compound & symmetry & system & method & result \\
\hline
GdTlSe2(11-20) & #166 & 4.1 Å film & DFT (PBEsol) & magnetization M 1.75 Bohr magnetons per atom \\
Co2AlSi2 & #164 & germanium replacing silicon (Ge_Si), 1 in 18 & DFT (PBEsol) & ΔE_sub 0.72 eV \\